Simulation summary

B2NAs in P-4m2, -1.6% uniaxial strain along [001]
functional: r²SCAN+rVV10
remark: doubtful: the gap is so narrow that the bands may be crossed or inverted
calculated minimum vertical band gap: 0.081 eV

Sr2MnSnO6 in I4/m
functional: r2SCAN
ΔHf: -2.52 eV/atom

Sc2GeC in R3m
functional: PBEsol
elastic stiffness coefficient c13: 42.86 GPa
elastic stiffness coefficient c33: 225.7 GPa
elastic stiffness coefficient c44: 52.55 GPa
Hill-averaged Poisson ratio: 0.241
longitudinal wave speed cL in a polycrystal: 6.575 km s⁻¹
vt (polycrystal): 3.841 km s⁻¹

zirconium disulphide (ZrS2) in R-3m, -0.5% biaxial strain in the (0001) plane
functional: vdW-DF-cx
calculated minimum vertical band gap: 1.499 eV

BaCdOSe in P63mc
functional: DD-PBE0
calculated minimum vertical band gap: 2.930 eV

Au2CdSnS3Se in Cm
functional: r2SCAN
atomic volume: 25.3 A^3/atom

copper monoxide (CuO) in P3221
functional: r²SCAN+D3(BJ)
density of states N(E) averaged over approximately EF ± 0.4 eV: 0.658 states/eV per atom
highest Γ-point phonon frequency of the simulation cell: 451.2 cm⁻¹

lutetium orthoniobate (LuNbO4) in F-43m
functional: PBEsol+D3(BJ)-ATM
remark: without LO-TO splitting
ω_max(Γ): 964 cm⁻¹

CaPt3Ga4 in P4/mmm
functional: LDA
density of states N(E) averaged over approximately EF ± 0.2 eV: 0.417 states/eV per atom

Ga3AlNAs3 in Amm2
functional: r2SCAN
ΔHf: -0.29 eV/atom

Ga2Sc2AlN5 in R3m
functional: PET-OMat-S (machine-learned potential)
bulk modulus K: 202 GPa

Ba2GeSiN4 in I-4
functional: AK13
calculated minimum vertical band gap: 3.417 eV

half-Heusler lithium zinc arsenide
functional: r2SCAN
atomic volume: 17.2 A^3/atom

MgYAlGe2 in P3m1
functional: vdW-DF3-opt1
density of states N(E) averaged over approximately EF ± 0.2 eV: 0.165 states/eV per atom

Ta2MoCo in P4/mmm
functional: PBEsol
calculated E_gap: 0.00 eV

ScPt2Zn in I4/mmm, -0.75% uniaxial strain along [100]
functional: r²SCAN+SOC
atomic volume: 15.6 A^3/atom